[r2SCAN meta-GGA] LuZr2SbO4 [P4/mmm]: formation energy = -3.1 eV/atom
[DFT (PBE)] beta-N2SZr2: density = 5.49 g/cm³, energy above competing phases = -163 meV/atom, cohesive energy = 6.91 eV/atom
[r2SCAN meta-GGA] zirconium monohydride [Pm-3]: net magnetic moment = 0.0 μB/atom
[r2SCAN+U] manganese iron oxide MnFeO3 [C2]: largest atomic moment = 3.89 μB, magnetisation = 0.00 T, lead of parallel spins over the best other order = -135 meV per magnetic atom